Computed values

We ran RPBE-D3//r²SCAN+rVV10 on COS adsorbed on Si(100)-(2×1) with one OH and one H per dimer, all OH on the same side of the row (coverage 0.85 per nm², intact) (remark: not checked against measurements; at best metastable, as a reacted form is lower in r2SCAN+rVV10) and found that its binding energy to the surface (negative if bound) is -0.23 eV.
When the exchange of a host Si atom with a neighboring Si vacancy in Pt1 Si1 in Pnma (3.61 Å jump with fractional vector 0, -1, 0) is calculated with RPBE (remark: not checked against measurements; the crystal distorts easily, so it may depend on the cell), the migration energy Em is 1.21 eV.
We ran transition-state theory on HSE06-D3(BJ)//r²SCAN+rVV10 on the reaction SiH2Cl2(g) → SiHCl2* + H* (dissociative adsorption; SiHCl2 goes to the As atom and H to the Si atom) at the two atoms of one dimer (bare Si and bare As) on bare Si(001)-2×1 surface (2.36 nm² cell) (remark: r2SCAN+rVV10 missed its lab check on barriers; its electronic state is in doubt) and found that its log10 of the gas-surface reaction rate in s⁻¹ per free site at a reactant gas pressure of 1 Torr and 400 °C is -0.4, its log10 of the gas-surface reaction rate in s⁻¹ per free site at a reactant gas pressure of 1 Torr and 600 °C is 0.1, its log10 of the gas-surface reaction rate in s⁻¹ per free site at a reactant gas pressure of 1 Torr and 800 °C is 0.4, its log10 of the gas-surface reaction rate in s⁻¹ per free site at a reactant gas pressure of 1 Torr and 1000 °C is 0.7, its log₁₀ of the first-order rate constant for reaction from the adsorbed state, in s⁻¹, at 400 °C is 5.8 and its log₁₀ of the first-order rate constant for reaction from the adsorbed state, in s⁻¹, at 600 °C is 7.1.
We ran HSE06 on r²SCAN geometries on a Ga atom (bonded to 4 O; 2.12 Å from the defect) at an O vacancy (charge +2; the missing O was bonded to 1 Ga and 2 Zn; nearest metals Zn at 2.0 Å, Ga at 2.1 Å, Zn at 2.3 Å, In at 3.5 Å and Ga at 3.6 Å) in amorphous In-Ga-Zn oxide (In:Ga:Zn = 4:2:3) (remark: such values missed their lab check; a learned potential made the glass) and found that its ⁷¹Ga quadrupolar coupling constant C_Q is -18.8 MHz.
When the reaction MoO2Cl2 → MoO2Cl* + Cl* on a-HfO2 with an OH site density of 6.7 sites/nm² (1.19 nm² cell) is calculated with r²SCAN+rVV10 (remark: one patch of a glass that a learned potential made; other bonds change too), the r(Mo–O) for the bond formed, product structure is 1.77 angstrom and the r(Cl–Hf) for the bond formed, product structure is 2.55 angstrom.
We ran HSE06 ΔSCF on r²SCAN+rVV10 geometries on a C atom (bonded to 3 H and Al; one of 2 alike) of intact adsorbed AlMe2(OiPr) on α-cristobalite SiO2(101) slab terminated by 2.4 Me3SiO and 2.4 OH groups per nm² of surface (coverage 0.61 per nm²) (remark: its lab check passed, but had no case like this; one of several forms of this termination) and found that its C 1s core-level binding energy (CLBE, from the surface's pre-adsorption vacuum level, aligned to one measured peak) is 287.49 eV.
We ran scalar-relativistic r²SCAN on a free pair of neutral zinc and rhodium atoms (lowest electronic state found, head-on collision, by centre-of-mass energy) (remark: not checked against measurements) and found that its r_min at 1000 eV is 0.613 angstrom and its r_min at 3000 eV is 0.4418 angstrom.
When the reaction [C4H12NSi]* + Mo(MeCp)(CO)2(NO) → [C4H12NSi]Mo(MeCp)(CO)(NO)* + CO (Mo(MeCp)(CO)2(NO) = dicarbonyl(methylcyclopentadienyl)(nitrosyl)molybdenum) at a full inhibitor layer of bis(dimethylamino)dimethylsilane (bound by SiMe2(NMe2)2 + H* → SiC4H12N* + C2H7N; 1.8 per nm²), less one molecule per cell, on a-Al2O3 with an OH site density of 7.2 sites/nm² (1.11 nm² cell) is calculated with HSE06-D3(BJ)//r²SCAN+rVV10 (remark: not checked against measurements; one patch of a glass that a learned potential made; the slab has a lower form), the ΔEr for forming the adsorbed products from the non-interacting reactants is 0.44 eV and the ΔE_rxn (separated reactants → separated products) is 0.67 eV.
When the etch reaction PdCl2(s) + Hacac(g) → PdCl(acac)(g) + HCl(g) of bulk crystalline PdCl2 in Pnnm is calculated with RPBE//r²SCAN+rVV10 (remark: only r2SCAN+rVV10 has a lab check's verdict), the energy of the overall reaction per atom removed is 1.13 eV.
When an O atom (bonded to 1 In, 1 Ga and 1 Zn; 2.76 Å from the defect) at interstitial H (charge -1; as a hydroxyl; nearest metals Zn at 2.5 Å, Ga at 2.5 Å, In at 2.6 Å, In at 2.7 Å and Zn at 3.0 Å) in InGaZnO4 (amorphous, low density, 5.24 g/cm³) is calculated with r2SCAN (remark: such values missed their lab check; a learned potential made the glass; metals trap two of the electrons, and in HSE06 such forms are almost never as stable as charge +1; includes a lasting rearrangement of the glass; the sign means little, as η is near 1), the nuclear quadrupole coupling constant C_Q of ¹⁷O is -5.91 MHz and the electric-field-gradient (EFG) asymmetry η is 0.92.
We ran r²SCAN-D4//ωB97X-D3(BJ) on gaseous AlCl(NiPr2) (name: chloro(diisopropylamido)aluminium) (remark: not checked against measurements) and found that its vertical ionization potential is 7.84 eV, its adiabatic IE is 6.25 eV, its vertical electron affinity is 1.05 eV, its adiabatic electron affinity Eea is 1.53 eV and its anion VDE is 1.97 eV.
When substitutional O on the N site at the 180° domain wall lying in the (21-30) plane of wurtzite AlN (an IDB* with a kink every 2½ cells, whose step moves those kinks, charge +1, one defect per 82 Å² of wall) is calculated with r²SCAN on r²SCAN+rVV10 geometries (remark: not checked against measurements; uncorrected for its images' field, which can attract the wall), the trapping energy of the defect at the domain wall, positive if attractive is 0.140 eV and the absolute value of the defect energy difference between the two domains is 0.000 eV.
When adsorbed SiHF3 on Si-terminated NiSi2(111) is calculated with rev-vdW-DF2, the longest fluorine-silicon bond length in the adsorbate is 1.59 angstrom and the Si-H bond length of the adsorbed species is 1.47 angstrom.
When a Zn atom (neighbours O at 1.92, 1.98, 2.01, 2.22 and 2.41 Å; nearest metal Ga at 2.93 Å; 2.65 Å from the defect) at interstitial H (charge 0; as H on metal; nearest metals Zn at 1.8 Å, Zn at 1.8 Å, Zn at 2.7 Å, Zn at 2.9 Å and Zn at 2.9 Å) in amorphous GaZnO_x (Ga/Zn = 1/5) is calculated with HSE06 on r²SCAN geometries (remark: a learned potential made the glass; this form is never the stable one in HSE06), the s-orbital spin population in the atom's PAW sphere is -0.002 electrons, the p-projected spin density integrated over the atomic PAW sphere is -0.003 electrons and the d spin density integrated over the atom's PAW sphere is -0.001 electrons.
We ran RPBE on the Σ49 (9-14)[11-2] symmetric tilt grain boundary in fcc Rh (remark: the same calculation in r2SCAN missed its lab check) and found that its γGB is 1.467 J/m2.
We ran ωB97X-D3(BJ) on the gas-phase abstraction TiBr4 + CH3 → TiBr3 + CH3Br and found that its reaction entropy change ΔS at 298 K and a pressure of 1 bar is 25.4 J/(mol K) and its ZPE contribution to the enthalpy of reaction is 16.6 kJ/mol.
When the gas-phase reaction Al(CH3CH(CH3)O)(CH3)2 + cyclo[CH2SiH2CH2SiH2] → Al(CH2SiH2CH2SiH2CH3)(CH3CH(CH3)O)(CH3) (second reactant: a molecular model of a carbosilane ring of two Si; surface modeled: a low-k organosilicate) is calculated with ωB97M-V//ωB97X-D3(BJ) (remark: another of the model's groups binds in the highest saddle, which may lie too low), the Eckart transmission coefficient for the highest-energy transition state at 100 °C is 1.1, the Eckart transmission coefficient for the highest-energy transition state at 200 °C is 1, the Eckart transmission coefficient for the highest-energy transition state at 300 °C is 1 and the Eckart transmission coefficient for the highest-energy transition state at 400 °C is 1.
We ran RPBE//rev-vdW-DF2 on adsorbed cyclo-CH2CH2CH2CH2CH2CH2 on the (111) surface of molybdenum (remark: the same calculation in rev-vdW-DF2 missed its lab check) and found that its ΔE_ads (negative for stable adsorption) is 0.30 eV and its formation energy referenced to gas-phase CH4 and H2 is 5.02 eV.
When As1 Cd4 Cu7 in Pnnm (r2SCAN structure, axes c < a < b) is calculated with r²SCAN + spin-orbit coupling + Boltzmann transport with a constant relaxation time (remark: the same calculation in r2SCAN missed its lab check on Hall coefficients for a constant mean free path; a component's sign depends on the scattering that is assumed), the weak-field ordinary Hall coefficient at 295 K with the magnetic field along the a axis is -0.250 ×10⁻¹⁰ m³/C, the ordinary RH at 295 K (H ∥ b, low-field limit, negative if electron-like) is 0.550 ×10⁻¹⁰ m³/C, the low-field ordinary Hall coefficient RH at 295 K for B ∥ c is -0.323 ×10⁻¹⁰ m³/C and the direction-averaged initial slope dρ_H/dB of the ordinary Hall resistivity at 295 K (negative if electron-like) is -0.008 ×10⁻¹⁰ m³/C.
When the gas-phase dissociation NiPr2 → NiPr + iPr (parent molecule: diisopropylaminyl radical) is calculated with CCSD(T)//ωB97X-D3(BJ) (remark: not checked against measurements), the D_0 is 3.12 eV.
When a single Cu adatom on W(110) with 0.25 ML Pt substituted into the top layer is calculated with transition-state theory on PBEsol with r²SCAN+rVV10's prefactor (remark: not checked against measurements; the added element's arrangement is assumed), the hop frequency per pathway in the easiest direction at 25 °C is 120000 s⁻¹, the hop frequency per pathway in the easiest direction at 100 °C is 3.3e+06 s⁻¹, the hop frequency per pathway in the easiest direction at 250 °C is 1.4e+08 s⁻¹ and the hop frequency per pathway in the easiest direction at 400 °C is 1.2e+09 s⁻¹.
We ran one-shot HSE06 on r²SCAN+rVV10 orbitals and geometries on an isolated slab with 6 metal-atom layers built from bulk P21/c Hf0.5Zr0.5O2 in the (010) orientation (Hf and Zr in alternate planes, at +3% biaxial strain, bare) (remark: not checked against measurements) and found that its surface energy (mean of both faces, relative to the equally strained crystal) is 1.68 J/m2, its total energy referenced to the zero-strain bulk monoclinic phase (space group P21/c) is 533.8 meV per cation and its parent-crystal energy at the film's strain, referenced to the bulk monoclinic P21/c phase at zero strain is 42.0 meV per cation.
When the reaction [C5H7O2]* + MoOF4 → F* + [C5H7O2]MoOF3 at a full inhibitor layer of acetylacetone (enol) (bound by Hacac + NH2* → C5H7O2* + NH3; 3.4 per nm²) on amorphous Si3N4 with 4.3 NH2 and 4.3 NH per nm² (1.16 nm² cell, gas at 10 Pa) is calculated with transition-state theory on r²SCAN+rVV10 (remark: not checked against measurements; its edge-sharing tetrahedra may be unusually reactive; one patch of a glass that a learned potential made; the slab has a lower form; with estimated vibrations), the log10(r_net / s⁻¹) per site at 250 °C, competing reactions neglected is -18.2, the log10(r_net / s⁻¹) per site at 400 °C, competing reactions neglected is -13.7 and the log10(r_net / s⁻¹) per site at 550 °C, competing reactions neglected is -10.9.
When B_{Si} in Si1 Ti1 in Pnma is calculated with r²SCAN + defect scattering theory (remark: not checked against measurements; only the initial slope, as a whole at.% may add far less), the average residual resistivity per at.% over crystal directions, dilute limit is 6.49 μΩ cm per at.%, the Δρ0,a/c in the dilute limit is 6.47 μΩ cm per at.%, the b-axis residual resistivity per atomic percent in the dilute limit is 6.68 μΩ cm per at.% and the out-of-plane (c-axis) residual resistivity per at.%, dilute limit is 6.32 μΩ cm per at.%.